| Compound | Case | Functional | Remark | Reverse H/D kinetic isotope effect at 125 °C | Reverse H/D kinetic isotope effect at 400 °C |
|---|---|---|---|---|---|
| a C dangling bond (backed by three Si) near the interface of SiO2 on the polar faces of 4H-SiC | 0.8 Å into the 4H-SiC from interface 2, the C face, (000-1), of 4H-SiC against SiO2, total charge 0, reaction: C• + H2 → C-H + H | r²SCAN + harmonic transition-state theory | one path at one site in one model; the products have a lower arrangement; only H's modes are counted; no tunnelling; the same calculation in HSE06 missed its lab check | 2.4 | 1.8 |